First-principles data

| Crystal | Symmetry | System | Theory | Remark | Result |
|---|---|---|---|---|---|
| scission of SiCl2F2* into SiCl2F* and F* on the (011) face of IrSi terminated by Si (axes b < a < c) | - | - | harmonic transition-state theory on optB88-vdW//rev-vdW-DF2 | the same calculation in rev-vdW-DF2 missed its lab check on barriers; further bonds break past the saddle | log10 of the forward rate coefficient in s⁻¹ at 200 °C 3.1; log10 of the forward rate coefficient in s⁻¹ at 300 °C 4.6; log10 of the forward rate coefficient in s⁻¹ at 400 °C 5.8; common logarithm of the rate constant of the back reaction in s⁻¹ per site, at 300 °C and unit coverages -6.5; log10 γ at 300 °C, γ = reaction probability per gas-surface collision -7.6 |
| underdense amorphous InGaZnO4 of density 5.53 g/cm³ | - | Ga atom (with a share of the trapped electrons; neighbours O at 1.88, 1.92 and 1.95 Å; nearest metal Zn at 2.44 Å; 4.25 Å from the defect) at an O vacancy holding one H (charge -1; as H on metal; the missing O was bonded to 2 In and 1 Zn; nearest metals In at 2.0 Å, In at 2.1 Å, Zn at 2.7 Å, Zn at 3.5 Å and In at 3.6 Å) | LAK on r2SCAN geometries | such values missed their lab check; a learned potential made the glass; it may ionize in a larger cell; metals trap two of the electrons, and in HSE06 such forms are almost never as stable as charge +1 | quadrupole interaction constant C_Q of the ⁷¹Ga nucleus -26.6 MHz; EFG asymmetry parameter η 0.63 |
| (10-14) NiCl2 | - | reaction Ni* + 2 Cl* + 2 H2O(g) → Ni vacancy + Ni(OH)2(g) + 2 HCl(g) at a top Ni atom (originally bonded to 5 Cl), 1.44 nm² surface cell | ωB97M-V//r2SCAN+rVV10 | r2SCAN+rVV10 missed its lab check on which materials etch | ΔE_rxn per atom removed (overall reaction) 5.18 eV |
| Ru | P6_3/mmc, #194 | Ti_Ru–Ti_Ru defect pair, 2.83 Å pair in a 96-site cell, parent sites 2.71 Å apart, 4 host atoms common to both first shells | DFT-r2SCAN | this method missed its lab check on indium's pairs in Cu and Ag | binding energy (positive for attraction) -0.322 eV |
| amorphous SiO2 with 4.1 OH per nm² | - | reaction O-H* + Hf(OtBu)4 → O-Hf(OtBu)3* + tBuOH (Hf(OtBu)4 = tetrakis(tert-butoxo)hafnium) at a full inhibitor layer of bis(dimethylamino)dimethylsilane (bound by SiMe2(NMe2)2 + H* → SiC4H12N* + C2H7N; 2.1 per nm²), 1.45 nm² cell | r2SCAN+rVV10 | one patch of a glass that a learned potential made; the slab has a lower form | shorter of the two reacting H-O distances at the TS 1.20 Å; larger reactive H-O separation at the transition state 1.24 Å; shorter of the two reacting Hf-O distances at the TS 2.15 Å; larger reactive Hf-O separation at the transition state 2.42 Å |
| atomic F adsorbed on Al-terminated θ-CuAl2(001) precovered with 10.9 F per nm² | - | 1.46 nm² cell | rev-vdW-DF2 | the surface itself rearranges; the layer has a lower arrangement that the search missed; the search may have missed a lower arrangement of the layer; may include a further rebuilding of the surface | shortest adsorbate-to-substrate F–Al bond distance 1.80 Å |
| β-Si3N4(0001) surface terminated with 6.0 NH2 and 6.0 NH per nm² | - | band of the skeletal bend at N bonded to two C and Hf (mixed with the skeletal bend at Hf bonded to five N; 3 modes per cell) at the reacting site after the step N-H* + Hf(NEtMe)4 → N-Hf(NEtMe)3* + HNEtMe, cell area 1.5 nm² | r2SCAN+rVV10 | such values missed their lab check in r2SCAN+rVV10; the product may have lower forms | harmonic wave number of the lowest-energy mode in the band 415 cm-1; harmonic frequency ω of the band's highest-frequency mode 440 cm-1 |
| CH3CH2CH2 on Al-terminated gamma-TiAl(110) | - | - | rev-vdW-DF2 | - | net Bader charge of the adsorbate -0.72 e; adsorption-induced work function shift Δφ for a surface area of 1.37 nm² per adsorbate 0.09 eV; highest harmonic vibrational frequency of the adsorbate 3000 cm-1 |
| elementary step NHNH* + * → NHN* + H* on Mo(111) | - | - | optB88-vdW//rev-vdW-DF2 | not checked against measurements | energy of reaction with all species adsorbed separately -0.44 eV |
| polar orthorhombic Hf0.5Zr0.5O2 (space group 29) with a cation-site Ti fraction of 9.38% | - | fully relaxed, single Zr15Hf14Ti3O64 SQS | DFT-PBEsol | not checked against measurements | lattice parameter a 5.241 Å; unit-cell dimension along the b axis 5.005 Å; unit-cell dimension along the c axis 5.039 Å |
| elementary step CH3CH2C(O)CHCHCHCH* + * → CH3CHC(O)CHCHCHCH* + H* on Rh(111) | - | - | RPBE//rev-vdW-DF2 | - | forward activation barrier from the adsorbed reactant 0.60 eV |
| gas-phase dissociative electron attachment e⁻ + SiCpH3 → SiCpH2⁻ (rearranged) + H | - | - | ωB97M-V//ωB97X-D3(BJ) | not checked against measurements | thermochemical threshold E_th(0 K) 2.25 eV |
| amorphous In-Ga-Zn oxide (In:Ga:Zn = 1:3:2) | - | O atom (bonded to 1 In, 1 Ga and 1 Zn; 3.44 Å from the defect) at interstitial H (charge +1; as a hydroxyl; nearest metals Ga at 2.5 Å, Zn at 2.6 Å, Zn at 2.6 Å, Zn at 2.7 Å and Zn at 2.7 Å) | HSE06 on r2SCAN geometries | such values missed their lab check; a learned potential made the glass | ¹⁷O quadrupolar coupling constant C_Q 2.35 MHz |
| a-SiN:H with 20 at.% H (Si44N62H26 model) | - | reaction Si-N + CH3OH → Si-OCH3 + H-N of one molecule with one Si-N bond, avg. over 3 typical bond sites | r2SCAN+rVV10 | barely checked against measurements; the glass is a bond-switching model; probably about 0.2 eV too low, to judge by coupled cluster on molecules; many such bonds gave no path; at some sites the attacked bond doesn't fully break; a higher saddle may lie on the way; at some sites it includes a lasting rearrangement of the glass | TS energy (relative to the isolated molecule and bare glass) 2.75 eV |
| Mg | P6_3/mmc, #194 | 1/3[2-1-10](0001) slip | LDA on r2SCAN geometries | not checked against measurements | unstable stacking fault energy γ_usf with relaxation only normal to the slip plane 284 mJ/m² |
| hydroxylated monoclinic HfO2(-111), with 2.3 terminal OH and 2.3 bridging OH per nm² | - | surface Hf atom (bonded to 6 O, and to I of the adsorbate; 1.8 Å below the adsorbate-free surface's top heavy atom) beside the adsorbed product of the step O-H* + O-HfI3* → (O)2HfI2* + HI (earlier: HfI4 binds at O-H and loses I as HI), coverage 0.76 per nm² | r2SCAN+rVV10 | the product may have lower forms | shortest Hf–O bond length 2.03 Å; max. Hf-O bond distance 2.27 Å; Hf–I(ads) bond length 3.21 Å |
| fluorine adatom layer on the silicon-terminated (111) surface of TiSi2 in the C54 structure | - | surface cell area 1.36 nm² | r2SCAN+rVV10//rev-vdW-DF2 | not checked against measurements; the surface itself rearranges; at best metastable in rev-vdW-DF2; may be far too high, as forms that rebuild the surface were set aside | average formation energy per adsorbate with respect to F2 gas, 19.8 adsorbates/nm² -3.91 eV |
| Si52N56H16 supercell representing Si-rich amorphous SiN:H with 13 at% H | - | reaction Si-N + NH3 → Si-NH2 + H-N of one molecule with one Si-N bond, at one 1.71 Å bond picked as typical, with the attacked Si bonded to 1 H and 3 N, and the leaving N to 3 Si at angles of 115° and 118° to the bond, before the molecule comes | r2SCAN+rVV10 | the glass is a bond-switching model | Bader charge on Si at the site of attack 3.00 e; Bader charge on the leaving N atom -2.34 e |
| clean RuAl(110) | - | C atom (in CH3; bonded to 3 H, and to 2 Ru and Al of the surface) of reacted SiMe3(OMe) (split into C3H9OSi (on Al and Ru) and CH3 (on Al and Ru)), coverage 1.00 × 10¹⁴ cm⁻² | r2SCAN+rVV10 | other products may be lower | shortest C–H bond length 1.10 Å; max. C-H bond distance 1.13 Å; shortest adsorbate–surface C–Ru distance 2.27 Å; distance from C to the farthest surface Ru atom bonded to it 2.29 Å; r(C_ads–Al_surf) 2.28 Å; vertical position with respect to the top non-H surface atom prior to adsorption 1.7 Å |
| bare TiN(100) | - | reaction Ru(dmbd)(CO)3 → Ru(dmbd)(CO)2* + CO* (Ru(dmbd)(CO)3 = tricarbonyl(2,3-dimethylbutadiene)ruthenium) at a full inhibitor layer of aniline (bound by aniline → C6H6N* + ½ H2; 4.5 per nm²), less one molecule per cell,, 1.78 nm² cell, gas at 10 Pa | transition-state theory on r2SCAN+rVV10 | not checked against measurements; the product can fall back, so it assumes a further step that takes 1 s; with estimated vibrations | common logarithm of the net per-site reaction rate in s⁻¹ at 150 °C, competition from other reactions ignored -23.4; common logarithm of the net per-site reaction rate in s⁻¹ at 250 °C, competition from other reactions ignored -22.1; common logarithm of the net per-site reaction rate in s⁻¹ at 350 °C, competition from other reactions ignored -21.1 |
| CH3CH2CHC on the (0001) surface of cobalt | - | - | rev-vdW-DF2 | - | net Bader charge of the adsorbate -0.52 e; adsorption-induced work function shift Δφ for a surface area of 0.85 nm² per adsorbate -0.61 eV; highest harmonic vibrational frequency of the adsorbate 3013 cm-1 |
| Si dangling bond (backed by three C) with added OH near the interface of SiO2 on the polar faces of 4H-SiC | - | in the 4H-SiC, 0.8 Å away from interface 1 with SiO2, Si face (0001) | HISS | one site in one model; the site was built around H, so may be tight; a lower structure may be missing; not checked against measurements | OH-radical binding energy (bound if >0), q = 0 before and after binding 4.83 eV; binding energy (positive if bound) relative to a free OH radical (Fermi level at the VBM of 4H-SiC) 2.83 eV; binding energy (positive if bound) relative to a free OH radical (Fermi level at mid-gap of 4H-SiC) 4.67 eV; binding energy (positive if bound) relative to a free OH radical (Fermi level at the CBM of 4H-SiC) 4.69 eV |
| (0001) LaF3 | - | reaction La* + 3 F* + H(Me2amd)(g) → La vacancy + LaF2(Me2amd)(g) + HF(g) (Me2amd = N,N'-dimethylacetamidinate) at a top La atom (originally bonded to 9 F), 1.33 nm² surface cell | r2SCAN+rVV10 | this method missed its lab check on which materials etch | ΔE_rxn per atom removed (overall reaction) 6.70 eV |
| otherwise hydrogen-terminated Si(110) surface | - | reaction SiH2(g) → SiH2* (addition to dangling bonds; the Si atom bridges the two sites) at two bonded surface atoms (bare Ge and bare Ge), 1.25 nm² surface cell | r2SCAN+rVV10 | - | length of the shorter of the two newly formed Si–Ge bonds in the product 2.35 Å; product Si–Ge distance for the longer of the two bonds formed in the reaction 2.35 Å |
| GaAs | - | Mo in an interstitial position, under the most favourable growth conditions for the dopant, Δμ_Mo = -0.13 eV relative to the elemental phase | r2SCAN with HSE06 band edges | a lower state may be missing; an unsure finite-size correction; not checked against measurements | E_form at the VBM (q = +3) 2.87 eV |
| amorphous oxide with a metal composition of In:Ga:Zn = 2:1:1 | - | In atom (bonded to 6 O; 3.69 Å from the defect) at interstitial H (charge -1; as H on metal; nearest metals Ga at 1.6 Å, In at 2.1 Å, Ga at 2.9 Å, Ga at 3.3 Å and Ga at 3.7 Å) | HSE06 on r2SCAN geometries | such values missed their lab check, which had only other elements; a learned potential made the glass; usually not the lowest form at this charge; includes a lasting rearrangement of the glass; the sign means little, as η is near 1 | C_Q(¹¹⁵In) 79 MHz |
| amorphous oxide with a metal composition of In:Ga:Zn = 1:4:1 | - | In atom (neighbours O at 2.03, 2.16 and 2.25 Å; nearest metal Ga at 2.83 Å; 2.94 Å from the defect) with the most spin in its sphere at an O vacancy holding one H (charge 0; as H on metal; the missing O was bonded to 3 Ga; nearest metals Ga at 1.8 Å, Ga at 2.0 Å, Ga at 2.3 Å, In at 2.9 Å and Zn at 3.1 Å) | LAK on r2SCAN geometries | not checked against measurements; a learned potential made the glass; the structure isn't a minimum in HSE06; the isotropic part lacks core polarization; this form is never the stable one in HSE06 | isotropic hyperfine parameter a for In-115 5092 MHz; principal ¹¹⁵In hyperfine coupling constant of least magnitude 5003 MHz; ¹¹⁵In hyperfine coupling tensor principal component (intermediate in magnitude) 5006 MHz; ¹¹⁵In hyperfine coupling tensor principal component (largest in magnitude) 5269 MHz |
| Si(111), with one H on each top Si atom | - | reaction Si-H* + AlCl3 → Si-AlCl2* + HCl (ligand exchange on a hydrogen-ended surface), 1.15 nm² cell | HSE06-D3(BJ)//r2SCAN+rVV10 with a CCSD(T) cluster correction | not checked against measurements | energy barrier relative to the adsorbed reactants 1.80 eV; ΔE_TS (vs. separated reactants) 1.10 eV; ΔE‡_rev (adsorbed products → TS) 0.66 eV; overall barrier for reaction and desorption, taken as the largest uphill energy difference from any earlier to any later state 1.80 eV |
| α-Al2O3(0001), hydroxylated, 15.3 bridging OH groups/nm² | - | reaction O-H* + SiH2(NEt2)2 → O-SiH2(NEt2)* + HNEt2 (first ligand exchange), 1.37 nm² surface cell | rev-vdW-DF2//r2SCAN+rVV10 | not checked against measurements | E_ads of the unreacted molecule (negative = bound) -0.68 eV; overall reaction energy, from separated reactants to separated products -0.65 eV; E(separated products, best site found) − E(separated reactants) -1.01 eV; reaction energy ΔE, separated reactants → adsorbed products (before desorption) -1.18 eV; desorption energy of the gaseous product 0.53 eV |
| the gas-phase reaction SiH(OMe)3 → Si(OMe)3 + H | - | - | a collision-limit estimate on PBE0-D3(BJ) | not checked against measurements | common logarithm of an upper bound on the high-pressure-limit rate constant in s⁻¹ at 200 °C -26.1; common logarithm of an upper bound on the high-pressure-limit rate constant in s⁻¹ at 300 °C -18.7; common logarithm of an upper bound on the high-pressure-limit rate constant in s⁻¹ at 400 °C -13.4 |
| elementary step SiCl3CH3* + * → SiCl2CH3* + Cl* on Cu(111) | - | - | RPBE//rev-vdW-DF2 | not checked against measurements | energy of reaction with all species adsorbed separately 0.09 eV |
| reaction Ir(EtCp)(cod)* → Ir(cyclo[CCH2CH2CHCHCH2CH2CH])(EtCp)* + H* on Ir(211) | - | cod: 1,5-cyclooctadiene | harmonic transition-state theory on optB88-vdW//rev-vdW-DF2 | the same calculation in rev-vdW-DF2 missed its lab check on barriers | log10 of the forward rate coefficient in s⁻¹ at 200 °C 11.4; log10 of the forward rate coefficient in s⁻¹ at 300 °C 11.8; log10 of the forward rate coefficient in s⁻¹ at 400 °C 12.1; common logarithm of the rate constant of the back reaction in s⁻¹ per site, at 300 °C and unit coverages -2.5; log10 γ at 300 °C, γ = reaction probability per gas-surface collision 0.0 |